Calculations on Hf11CdSi8 [I4/m] with WC yield a mean density of states in a window of roughly ±0.4 eV centred on EF of 0.536 states/eV per atom.

With HSE06, we obtain for hexagonal uranous-uranic oxide(10-10) surface (d_slab = 5.9 Å) a largest atomic spin magnetic moment of 0.871 μ_B.

With r²SCAN+D3(BJ), we obtain for SnSe5 [C2/m] an average volume per atom of 25.3 Å3/atom.

Calculations on In substituting for Na (6-fold site) in Na2AuSn3 [P63/mmc] (1 in 8) with PBEsol yield a substitution energy of 0.84 eV.

With HISS, we obtain for a thin (001)-oriented layer of Sr3AgIn (~11 Å thick ({110} of the parent tetragonal lattice), outermost In replaced by Sn) (remark: doubtful) a mean density of states in a window of roughly ±0.2 eV centred on EF of 0.556 states/eV per atom.

Calculations on Ta3B4 [Immm] with r²SCAN+rVV10 yield a mean density of states in a window of roughly ±0.4 eV centred on EF of 0.258 states/eV per atom.

Calculations on Zr2O(001) surface [P42/mnm] (d_slab = 4.9 Å) with HSE06 yield a mean density of states in a window of roughly ±0.2 eV centred on EF of 0.505 states/eV per atom.

Calculations on an atomically thin sheet of SrMgBiI [R-3m] (1-layer) with rVV10 yield a conduction band minimum below the vacuum level of 3.77 eV.

With HISS, we obtain for Fe5Co3(100) surface [I4/mmm] (d_slab = 7.9 Å) (remark: doubtful: the cells may be in different spin or electronic states, so their differences needn't come from the stated change) a work function φ of 4.30 eV.

Calculations on Ta substituting for Nb (site 2 of 2) in Nb2GeO6 [Cc] (1 in 8) with SCAN+rVV10 yield a calculated largest eigenvalue gap in the neighborhood of the Fermi level of 2.264 eV and a calculated HOMO-LUMO gap of 2.264 eV.

Calculations on a thin (10-10)-oriented layer of CsMo3Te3 (thickness ≈ 9 Å, Na substituted for the outermost Cs) with HISS yield a calculated VBM–CBM gap of 0.00 eV.

Calculations on a neutral N interstitial in HfTa5W6 [C2/m] (24-atom cell) with PBEsol yield a mean density of states in a window of roughly ±0.4 eV centred on EF of 0.686 states/eV per atom.